Q: What does optPBE-vdW give for a neutral Si-on-Ni antisite (site 3 of 5) in FeNi14Si in P4/mmm (32-atom cell)?
A: The DOS within ~0.4 eV of EF is 1.312 states/eV per atom, the spin polarisation of the electronic states near the Fermi level is -32.21 %, the net spin magnetic moment per cell is 14.15 μ_B and the maximum local spin moment is 2.709 μ_B.

Q: What does BEEF-vdW give for a substitutional Si impurity at the C site in titanium niobium carbide Ti₄NbC₄ in I4/m, No. 87 (1/16 substitution)?
A: The DOS within ~0.4 eV of EF is 0.404 states/eV per atom.

Q: What does r²SCAN give for a neutral La vacancy (9-fold site) in La₈Ge₅Sb in I-4, No. 82 (calculated in a cell of 28 atoms) (remark: doubtful)?
A: The DOS within ~0.4 eV of EF is 0.495 states/eV per atom.

Q: What does HSE06+D3(BJ) give for the platinum sulfide Pt₂S₃ in R-3m, No. 166?
A: The DOS within ~0.4 eV of EF is 0.166 states/eV per atom.

Q: What does GGA-PBEsol give for a neutral Hf vacancy in hafnium palladium silicide HfPd₂Si₂ in I4/mmm, No. 139 (calculated in a cell of 25 atoms)?
A: The DOS within ~0.4 eV of EF is 0.522 states/eV per atom.

Task: estimate the HSE result for a neutral Au antisite on the Ga site in Mg-Pd-Au-Ga compound Mg₃Pd₂AuGa₃ in P-62m, No. 189 (calculated in a cell of 27 atoms).
Answer: DOS within ~0.4 eV of EF 0.279 states/eV per atom

Task: estimate the vdW-DF3-opt2 result for Sc₆Te₃SeS₂ in C2/m, No. 12.
Answer: DOS within ~0.4 eV of EF 0.515 states/eV per atom

Q: What does r²SCAN give for a neutral Sb vacancy (9-fold site) in zirconium gallium antimonide Zr₂GaSb₃ in P-4m2, No. 115 (calculated in a cell of 24 atoms)?
A: The DOS within ~0.4 eV of EF is 0.437 states/eV per atom.

Q: What does GGA-PBEsol give for the lanthanum nickel copper germanide La₂NiCuGe₄ in C2, No. 5?
A: The DOS within ~0.4 eV of EF is 0.356 states/eV per atom.

Q: What does r2SCAN+D3(BJ)-ATM+SOC give for a substitutional Cd impurity at the Pd site (site 4 of 4) in Pt-Pd-Cu compound Pt₂Pd₉Cu in P4/mmm, No. 123 (doped with 5.56% cadmium)?
A: The DOS within ~0.4 eV of EF is 1.232 states/eV per atom.

Q: What does r²SCAN give for the scandium silicide Sc₄Si₃ in I-43d, No. 220?
A: The DOS within ~0.4 eV of EF is 0.460 states/eV per atom.

Q: What does TM give for a neutral Zr interstitial in Zr2Ga in P63/mmc (36-atom cell)?
A: The DOS within ~0.4 eV of EF is 0.881 states/eV per atom.

Task: estimate the HSE result for La₃Rh₂C₂N₃ in I4/mmm, No. 139.
Answer: DOS within ~0.4 eV of EF 0.194 states/eV per atom

Q: What does MS-B86bl give for a substitutional Sr impurity at the Ba site in barium antimonide Ba₄Sb₃ in I-43d, No. 220 (1/16 substitution)?
A: The DOS within ~0.4 eV of EF is 0.968 states/eV per atom.

Task: estimate the OFR2 result for a neutral Si-on-Te antisite (next to 2 Cu and 2 Si) in Cu2SiTe3 in Cm (30-atom cell).
Answer: DOS within ~0.4 eV of EF 0.299 states/eV per atom

Q: What does HSE give for a substitutional B impurity at the Cu site in T′-La₂CuO₄ (1/5 substitution)?
A: The DOS within ~0.4 eV of EF is 0.075 states/eV per atom.

Task: estimate the SOGGA result for a neutral N vacancy (3-fold site) in lithium strontium iron nitride LiSr₂Fe₂N₃ in C2/c, No. 15 (calculated in a cell of 32 atoms).
Answer: DOS within ~0.4 eV of EF 0.470 states/eV per atom, spin polarisation of the electronic states near the Fermi level 1.23 %, net spin magnetic moment per cell 0.129 μ_B and maximum local spin moment 1.777 μ_B

Task: estimate the r²SCAN result for NiAs-type CoSb(11-20) (film 3.8 angstroms in thickness).
Answer: DOS within ~0.4 eV of EF 0.814 states/eV per atom, spin polarisation of the electronic states near the Fermi level -43.95 % and maximum local spin moment 0.968 μ_B

Q: What does GGA-PBEsol give for the Pt-Au compound PtAu in P4/mmm, No. 123?
A: The DOS within ~0.4 eV of EF is 0.980 states/eV per atom, the arithmetic mean of the Voigt and Reuss shear moduli is 41.33 GPa, the E_Hill is 116.9 GPa, the Poisson's ratio (Hill) is 0.414, the isotropic aggregate VP is 3.723 km s⁻¹ and the isotropic aggregate VS is 1.423 km s⁻¹.

Task: estimate the GGA-PBEsol result for a neutral Ga-on-Ir antisite (site 3 of 3) in Ca2Ir4ZnGa3 in P-4m2 (30-atom cell).
Answer: DOS within ~0.4 eV of EF 0.450 states/eV per atom

Task: estimate the vdW-DF result for NbPd14Ag in P4/mmm.
Answer: DOS within ~0.4 eV of EF 1.062 states/eV per atom

Task: estimate the HSE result for a neutral Sr antisite on the Pt site (4-fold site) in strontium platinum palladium silicide Sr₂Pt₃PdSi₄ in P-4m2, No. 115 (calculated in a cell of 30 atoms).
Answer: DOS within ~0.4 eV of EF 0.355 states/eV per atom

Q: What does r²SCAN give for Cr substituting for Pd in PbPdO2 in Imma (1 in 8)?
A: The DOS within ~0.4 eV of EF is 0.084 states/eV per atom, the spin polarisation of the electronic states near the Fermi level is 15.03 %, the net spin magnetic moment per cell is 3.972 μ_B and the maximum local spin moment is 3.018 μ_B.

Task: estimate the r²SCAN result for the La-Rh-Bi compound La₂RhBi₄ in P-4m2, No. 115.
Answer: DOS within ~0.4 eV of EF 0.680 states/eV per atom